Simulation summary

Task: estimate the r2SCAN+rVV10 with HSE06 band edges result for Cr2O3(0001) (R-3c) deposited on CdS(111)B (F-43m), fit 2.
Answer: valence band lineup (Cr2O3 measured from CdS) -0.254 eV and conduction band lineup (Cr2O3 measured from CdS) 2.18 eV

Q: What does r2SCAN+rVV10 give for P4/mmm FePt(101) on C2/m NbAs2(001)?
A: The closest atomic contact across the interface is 2.46 Å and the contact potential across the interface is 0.920 eV.

Task: estimate the r2SCAN+rVV10 with HSE06 band edges result for I4/mmm Ca2ZnN2(001) on P-3m1 CaMg2N2(0001).
Answer: valence band lineup (Ca2ZnN2 measured from CaMg2N2) 0.0728 eV and conduction band lineup (Ca2ZnN2 measured from CaMg2N2) -1.63 eV

Task: estimate the r2SCAN+rVV10 with HSE06 band edges result for SnS2/PtSe2 bilayer (remark: this method failed a lab check: barrier for holes).
Answer: valence band lineup (PtSe2 measured from SnS2) 1.53 eV

Task: estimate the r2SCAN+rVV10 result for C2/m CuAl(001) on Pm-3m LuMg(100).
Answer: work per unit area to separate the interface into two free surfaces 3.46 J m-2, closest atomic contact across the interface 2.53 Å and contact potential across the interface 1.22 eV

Q: What does r2SCAN give for NiCuAl (space group P3m1, No. 156) (partner: Zn(0001))?
A: The work of adhesion W_ad on Zn(0001) (r2SCAN) is 2.14 J m-2 and the wetting ratio W_ad/2γ with Zn(0001) (r²SCAN) is 2.749.

Q: What does r2SCAN with HSE06 band edges give for the TiN/Cd2SeTe(110) contact (remark: this method failed a lab check: a barrier's change between two contacts on one III–V crystal; this method failed a lab check: a barrier's change between two nitrides or other such compounds on Si or Ge)?
A: The n-type barrier height is -0.0927 eV and the p-type barrier height is 1.19 eV.

Q: What does r2SCAN+rVV10 with HSE06 band edges give for Ba2ZnN2(001) (I4/mmm) deposited on Cu2ZnSiTe4(001) (I-42m)?
A: The valence band lineup (Ba2ZnN2 measured from Cu2ZnSiTe4) is 0.533 eV and the conduction band lineup (Ba2ZnN2 measured from Cu2ZnSiTe4) is 0.838 eV.

Task: estimate the r2SCAN+rVV10 with HSE06 band edges result for HfSe3/SiH bilayer (remark: this method failed a lab check: barrier for holes).
Answer: valence band lineup (SiH measured from HfSe3) 0.159 eV

Task: estimate the r2SCAN+rVV10 result for P-43m Cu3VSe4(110) on R3c BiAlO3(11-20).
Answer: closest atomic contact across the interface 1.89 Å

Task: estimate the r2SCAN+rVV10 with HSE06 band edges result for the TiC(100) (Fm-3m)/Rh2S3(100) (Pbcn) interface (remark: this method failed a lab check: a barrier's change between two metals on one substrate).
Answer: n-type barrier height 0.374 eV and p-type barrier height 0.771 eV

Task: estimate the r2SCAN+rVV10 result for the 1L-PtSe2/ZrSiS interface.
Answer: unrelaxed separation energy per unit area 0.311 J m-2, interlayer distance 3.14 Å, contact work function 4.88 eV and VL shift on addition of the two-dimensional layer 0.0974 eV